Calculated properties

When Bi4 Hf5 [I4/m, No. 87] is calculated with GGA-PBEsol, the lowest q = 0 optical phonon frequency ν_opt (minus sign if imaginary) is 33.29 cm⁻¹.

We ran SevenNet-l3i5 (machine-learned potential) on As2 Gd1 Ni4 [P4_2/mnm, No. 136] and found that its lowest q = 0 optical phonon frequency ν_opt (minus sign if imaginary) is 76.51 cm⁻¹.

When Ag6Al [C2/m] is calculated with EAM (force field), the lowest q = 0 optical phonon frequency ν_opt (minus sign if imaginary) is 75.14 cm⁻¹.

We ran PET-OMat-S (machine-learned potential) on Co2 La3 Ni4 [C2/m, No. 12] and found that its lowest q = 0 optical phonon frequency ν_opt (minus sign if imaginary) is 66.82 cm⁻¹.

When Fe1 Ir2 Mg1 [Fm-3m, No. 225] is calculated with SevenNet-0 (machine-learned potential), the lowest q = 0 optical phonon frequency ν_opt (minus sign if imaginary) is 50.08 cm⁻¹.

When As1 Ru1 Se1 [P2_1, No. 4] is calculated with GGA-PBEsol, the lowest q = 0 optical phonon frequency ν_opt (minus sign if imaginary) is 114.9 cm⁻¹.

When C2 Ga1 Mn4 Zn1 [P-6m2, No. 187] is calculated with PET-OMat-S (machine-learned potential), the lowest q = 0 optical phonon frequency ν_opt (minus sign if imaginary) is 81.64 cm⁻¹.

We ran MACE-MPA-0 (machine-learned potential) on S2 Sc3 [R-3m, No. 166] and found that its lowest q = 0 optical phonon frequency ν_opt (minus sign if imaginary) is 121.9 cm⁻¹.

When PtNiSi [P4/nmm] is calculated with MACE-MPA-0 (machine-learned potential), the lowest q = 0 optical phonon frequency ν_opt (minus sign if imaginary) is 87.67 cm⁻¹.

When Mo3 Ta4 [R-3m, No. 166] is calculated with SevenNet-l3i5 (machine-learned potential), the lowest q = 0 optical phonon frequency ν_opt (minus sign if imaginary) is 90.69 cm⁻¹.

When Cu2 Sn1 Sr1 [R-3m, No. 166] is calculated with GGA-PBEsol, the lowest q = 0 optical phonon frequency ν_opt (minus sign if imaginary) is 56.54 cm⁻¹.

When Mg3 Pd2 Pt1 Y3 [P-62m, No. 189] is calculated with GGA-PBEsol, the lowest q = 0 optical phonon frequency ν_opt (minus sign if imaginary) is 82.34 cm⁻¹.

When KLi2As [R-3m] is calculated with GGA-PBEsol, the lowest q = 0 optical phonon frequency ν_opt (minus sign if imaginary) is 64.44 cm⁻¹.

When Cd5SSeTe3 [R3m] is calculated with GGA-PBEsol, the lowest q = 0 optical phonon frequency ν_opt (minus sign if imaginary) is 19.23 cm⁻¹.

We ran GGA-PBEsol on TiMo3Ga2C2 [P3m1] and found that its lowest q = 0 optical phonon frequency ν_opt (minus sign if imaginary) is 86.02 cm⁻¹.

When Nb2W8Mo [C2/m] is calculated with PET-MAD-S 1.6 (machine-learned potential), the lowest q = 0 optical phonon frequency ν_opt (minus sign if imaginary) is 99.46 cm⁻¹.

When Pt1 S2 Sn1 Te2 [Imm2, No. 44] is calculated with PET-OMat-S (machine-learned potential), the lowest q = 0 optical phonon frequency ν_opt (minus sign if imaginary) is 54.52 cm⁻¹.

When Li2 Nb2 S1 Se3 [P3m1, No. 156] is calculated with MACE-MPA-0 (machine-learned potential), the lowest q = 0 optical phonon frequency ν_opt (minus sign if imaginary) is 42.79 cm⁻¹.

When Bi1 O4 Ru1 [P2_1/c, No. 14] is calculated with GGA-PBEsol, the lowest q = 0 optical phonon frequency ν_opt (minus sign if imaginary) is 52.87 cm⁻¹.

We ran PET-OMAD-S (machine-learned potential) on Ag2 La3 Zn1 [P4/mmm, No. 123] (remark: doubtful: it relaxed to a cell whose proportions differ from the given one's by over 8%) and found that its lowest q = 0 optical phonon frequency ν_opt (minus sign if imaginary) is 47.70 cm⁻¹.

When Cd1 Cl6 In1 Ti1 [P312, No. 149] is calculated with GGA-PBEsol, the lowest q = 0 optical phonon frequency ν_opt (minus sign if imaginary) is 36.92 cm⁻¹.

We ran PET-OMat-S (machine-learned potential) on As1 Cs1 Zn1 [P-6m2, No. 187] and found that its lowest q = 0 optical phonon frequency ν_opt (minus sign if imaginary) is 51.22 cm⁻¹.

When Au1 Fe2 Pd3 [P4/mmm, No. 123] is calculated with EAM (force field), the lowest q = 0 optical phonon frequency ν_opt (minus sign if imaginary) is 65.61 cm⁻¹.

When Cl4 Cu2 K1 Tl1 [I222, No. 23] is calculated with GGA-PBEsol, the lowest q = 0 optical phonon frequency ν_opt (minus sign if imaginary) is 29.43 cm⁻¹, the average electronic part of the relative permittivity is 3.899 and the mean long-wavelength refractive index is 1.975.

We ran GGA-PBEsol on In1 Sc2 Se1 [R-3m, No. 166] and found that its lowest q = 0 optical phonon frequency ν_opt (minus sign if imaginary) is 100.9 cm⁻¹.

We ran GGA-PBEsol on Br1 Mg1 Sb1 Se2 [C2/m, No. 12] and found that its lowest q = 0 optical phonon frequency ν_opt (minus sign if imaginary) is 44.28 cm⁻¹.

When RhPt2Ga2 [P-3m1] is calculated with GGA-PBEsol, the lowest q = 0 optical phonon frequency ν_opt (minus sign if imaginary) is 97.04 cm⁻¹.

We ran MACE-MPA-0 (machine-learned potential) on Cu1 Pt5 [C2/m, No. 12] and found that its lowest q = 0 optical phonon frequency ν_opt (minus sign if imaginary) is 74.86 cm⁻¹.

When Au2Cu3 [I4/mmm] is calculated with PET-OMat-S (machine-learned potential), the lowest q = 0 optical phonon frequency ν_opt (minus sign if imaginary) is 76.93 cm⁻¹.

We ran PET-OMat-S (machine-learned potential) on Au2 Pd5 Sb1 [I4/mmm, No. 139] and found that its lowest q = 0 optical phonon frequency ν_opt (minus sign if imaginary) is 78.54 cm⁻¹.

When Al2 Au7 Mg1 [I4/mmm, No. 139] is calculated with PET-MAD-S 1.6 (machine-learned potential), the lowest q = 0 optical phonon frequency ν_opt (minus sign if imaginary) is 40.10 cm⁻¹.

When Ag2 Sr1 Zn2 [P4/nmm, No. 129] is calculated with GGA-PBEsol, the lowest q = 0 optical phonon frequency ν_opt (minus sign if imaginary) is 32.44 cm⁻¹.